Task: estimate the hybrid DFT (HSE06) result for Zr2Fe3Si (10-10) (space group P6_3/mmc) (4.3 Å film).
Answer: magnetic moment 1.27 μB/atom

Q: What does DFT (PBEsol) give for a (0001) slab of Ru2IrO6 (about 8 Å thick ({111} on the underlying cubic axes), with Se for the outermost O)?
A: The magnetic moment is 0.33 μB/atom.

Task: estimate the rMS-RPBEl result for HoAu2In (space group Fm-3m).
Answer: magnetic moment 0.89 μB/atom

Q: What does HSE12 give for a (100) slab of Sr2NiO3Cl (about 8 Å thick, with Mn for the outermost Ni)?
A: The magnetic moment is 0.36 μB/atom.

Q: What does DFT-LDA give for the (100) surface of Y3Fe2B2N3 (space group I4/mmm) (6.8 Å film)?
A: The magnetic moment is 0.29 μB/atom.

Q: What does DFT (r2SCAN) give for Fe2Co3Ni2 (11-20) (space group R3m) (4.9 Å film)?
A: The magnetic moment is 1.91 μB/atom.

Task: estimate the HISS result for Rb2NiCl5 (100) (space group I4mm) (10.5 Å film).
Answer: magnetic moment 0.12 μB/atom

Task: estimate the DFT (r2SCAN) result for FePt2Ni2 (11-20) (space group R3m) (6.6 Å film).
Answer: magnetic moment 1.15 μB/atom

Task: estimate the hybrid DFT (HSE06) result for GdBiO4 (space group P2_1/c).
Answer: magnetic moment 1.17 μB/atom

Task: estimate the DFT (PBEsol) result for La2Co3Ir3Rh4 (space group Imm2).
Answer: magnetic moment 0.36 μB/atom

Task: estimate the PBEsol+SOC result for Ni8Al (space group I4/mmm).
Answer: magnetic moment 0.31 μB/atom

Q: What does hybrid DFT (HSE06) give for the (100) surface of Ru3CoAl4 (space group I4/mmm) (4.2 Å film)?
A: The magnetic moment is 0.28 μB/atom.

Q: What does rVV10 give for MgVI4 (space group P2/m)?
A: The magnetic moment is 0.50 μB/atom.

Task: estimate the rev-vdW-DF2 result for TaV2SnS8 (space group P2/m).
Answer: magnetic moment 0.19 μB/atom

Task: estimate the DFT (PBEsol) result for the (110) surface of Ti4Fe5Al (space group P4/mmm) (6.2 Å film).
Answer: magnetic moment 0.33 μB/atom

Task: estimate the BEEF-vdW result for FeCo4Pd3 (space group Pm).
Answer: magnetic moment 1.37 μB/atom

Q: What does hybrid DFT (HSE06) give for MnIr3Al2 (space group P-3m1)?
A: The magnetic moment is 0.73 μB/atom.

Q: What does DFT (r2SCAN) give for the (10-11) surface of D019 Fe3Ge (space group P63/mmc) (9.0 Å film)?
A: The magnetic moment is 2.02 μB/atom.

Task: estimate the DFT (PBEsol) result for a (11-20) film of GdB2 (about 8 Å thick).
Answer: magnetic moment 2.36 μB/atom

Q: What does DFT (PBEsol) give for Pd2NiAu (110) (space group P4/mmm) (7.9 Å film)?
A: The magnetic moment is 0.36 μB/atom.

Q: What does DFT (r2SCAN) give for Mn5Co6Si (001) (space group Immm) (11.9 Å film)?
A: The magnetic moment is 2.01 μB/atom.

Task: estimate the DFT (PBEsol) result for Fe9PtPd2 (space group P-3m1).
Answer: magnetic moment 2.05 μB/atom

Task: estimate the DFT (r2SCAN) result for Co3Rh2PtNi2 (space group Cm).
Answer: magnetic moment 1.22 μB/atom

Task: estimate the hybrid DFT (HSE06) result for BaYb2NiO5 (space group Immm) (remark: 4f moments left out).
Answer: magnetic moment 0.22 μB/atom